First-principles data

monoclinic HfO2 (P21/c, #14), substitutional aluminum impurity at the hafnium site neighboring a substitutional lutetium impurity at the hafnium site, charge -1, spin 1/2, about C1 symmetry, nucleus: O with 1 Al at 1.89 Å, 1 Hf at 2.14 Å and 1 Lu at 2.57 Å, with the most spin / DD-PBE0 on HSE06 geometries (remark: this charge is never the stable one) / isotropic part of the ¹⁷O hyperfine tensor -52.3 MHz / ¹⁷O dipolar hyperfine coupling T (A∥ = a_iso + 2T) -87.3 MHz / eQV_zz/h at the ¹⁷O nucleus -9.51 MHz / local spin population from Voronoi analysis 0.556 electrons